Simulation summary

The (100) facet of orthorhombic CoPTe in Pmn2₁ (slab thickness = 5.4 Å) was studied in PET-OMat-S (machine-learned potential), where its surface energy per unit area equals 0.9 J m-2.

monoclinic GaI₂ in C2 was studied in r²SCAN, where its computed maximum bandgap in the neighbourhood of the Fermi energy equals 2.796 eV and its computed gap between the highest occupied and lowest unoccupied levels equals 2.796 eV.

The (11-20) facet of trigonal Ga₂NiRh₃ in P-3m1 (slab thickness = 8.4 Å) was studied in HSE, where its net magnetization equals 0.3 Bohr magnetons per atom.

A neutral vacancy on the Np sublattice (V_{Np}) in cubic Np₃Se₄ in I-43d (28-atom simulation cell, Np-rich chemical potentials) was studied in BEEF-vdW (remark: doubtful: it includes the strain energy of another functional's geometry), where its ΔE_f equals 1.4 eV.